First-principles data

Within HSE, Ga on Sb's site next to Te on Sb's site in zinc-blende GaSb (F-43m) (in its lowest form at each charge) (remark: not checked against measurements) is found to have a relaxation volume for q = -1, E_F at the VBM of -3.8 Å³, a ΔV_rel (q = -1, E_F = E_C) of -28.4 Å³, a lower bound over defect orientations of the formation energy change per unit tensile biaxial strain in the (001) plane, charge -1, Fermi level at VBM of 13 meV/%, a (dE_f/dε_∥)_max over orientations, (001) biaxial strain, tension positive, q = -1, E_F = E_VBM of 18 meV/%, a strain derivative of the defect formation energy for uniaxial stress along [110] (tensile strain positive), charge state -1, E_F at the VBM, minimum over defect orientations of 5 meV/% and an upper limit over orientations of the formation energy vs. tensile strain slope, uniaxial stress along [110], charge -1, Fermi energy at the valence band edge of 8 meV/%.
Within rev-vdW-DF2//r2SCAN+rVV10, the reaction N-AlMe(OiPr)* + NH2 → N-Al(NH2)(OiPr)* + Me (ligand's substitution by a radical; following N-H* + AlMe2(OiPr) → N-AlMe(OiPr)* + CH4; the grafted Al is bonded to one N and one NH2 of the surface) on AlN(10-10) surface with every top-layer Al capped by one NH2 and every top-layer N capped by one H (surface cell area 0.93 nm²) (remark: not checked against measurements) is found to have a forward reaction barrier from the adsorbed state of 1.08 eV, an E_TS − E(separated reactants) of 0.66 eV and a reverse activation barrier measured from the adsorbed final state of 2.08 eV.
An In atom (bonded to 5 O; 3.08 Å from the defect) at interstitial H (charge +1; as a hydroxyl; nearest metals In at 2.6 Å, In at 2.8 Å, In at 2.9 Å, In at 2.9 Å and In at 3.1 Å) in amorphous oxide of In and Zn in the atomic ratio 5:1 was studied in HSE06 on r2SCAN geometries (remark: such values missed their lab check, which had only other elements; a learned potential made the glass), where its indium-115 quadrupolar coupling C_Q equals -170 MHz.
Within rev-vdW-DF2, atomic H on Al3Ta(110), Al termination, precovered by 17.2 Al per nm² (1.4 nm² surface supercell) is found to have a net QTAIM charge on the adsorbate of -0.83 e, an adsorption-induced work function change of -0.06 eV and a wavenumber of the stiffest harmonic adsorbate mode of 1045 cm⁻¹.
Within r2SCAN-D4/SMD//B3LYP-D4 with no outer waters, the aqueous conversion of [NbO(H3SiO4)2(OH)(H2O)2] (distorted octahedral, singlet, ligand bound by 2 O, protonated at O ×6) to [NbO(H3SiO4)2(OH)(H2O)] (square pyramidal, singlet, ligand bound by 2 O, protonated at O ×6) (balanced by liquid water; ligand, in any protonation state: silicate) (remark: not checked against measurements) is found to have a standard-state Gibbs free energy change (25 °C) of 7.7 kJ mol⁻¹.
an extra Ti atom in amorphous Ru72B28 (relaxed from the largest voids, mean over sites) was studied in PBEsol on r2SCAN geometries (remark: not checked against measurements; a learned potential made the glass), where its E_sol vs. bulk Ti equals -0.97 eV.
Within HSE, cobalt at an interstitial site in alpha-Al2O3 (charge 0, spin 1/2, about C1 symmetry, nucleus: Al with 5 O at 1.83 to 1.99 Å, 2.38 Å from the atom with the most spin) (remark: this charge is never the stable one) is found to have a ²⁷Al quadrupolar coupling constant of 4.99 MHz, a quadrupole asymmetry parameter of 0.33, a site spin magnetisation (Voronoi-cell integration) of -0.015 electrons, a s contribution to the site's PAW-sphere spin magnetisation of -0.004 electrons, a net p-electron spin within the atom's projector augmented-wave sphere of -0.005 electrons and an integrated d spin density inside the atomic PAW sphere of -0.002 electrons.
monoclinic (P21/c) HfO2 with N on 1.56% of the anion sites and H on 1.56% of the anion sites (relaxed lattice, Hf32O62NH simulation cell) was studied in HSE (remark: not checked against measurements), where its ⟨ε_∞⟩ equals 4.32.